When the reaction Mo(CO)6 → Mo(CO)5* + CO at a full inhibitor layer of trimethoxy(phenyl)silane (bound by SiPh(OMe)3 + H* → SiC8H11O2* + CH4O; 2.1 per nm²), less one molecule per cell, on amorphous SiO$_{2}$ surface with an OH density of 4.1 nm⁻² (A = 1.45 nm² per cell) is calculated with HSE06-D3(BJ)//r2SCAN+rVV10 (remark: not checked against measurements; one patch of a glass that a learned potential made; the reference layer relaxed to a lower form; the slab has a lower form), the E$_{TS}$ − E(separated reactants) is 0.44 eV, the barrier height measured from the adsorbed state is 1.33 eV, the ΔE$_{TS}$, inhibited minus uninhibited surface, each at its best site is 0.19 eV, the ΔE$_{rxn}$ (separated reactants → adsorbed products) is -0.02 eV and the reaction energy including product desorption, relative to the separated reactants is 0.13 eV.